Calculations on Sn$_{2}$Pb$_{2}$SeS$_{3}$ in Cmmm, #65 (+1% [001] uniaxial strain) with HISS yield an atomic volume of 26.0 Å^3/atom. Calculations on GaAgMgBa in R3m, #160 (+3.6% [0001] uniaxial strain) with r2SCAN yield a mean density of states in a window of roughly ±0.2 eV centred on E$_{F}$ of 0.616 states/eV per atom, a mean Fermi speed of 3.838 10⁵ m/s and a uniaxial stress (+ tensile, − compressive) of 1.849 GPa.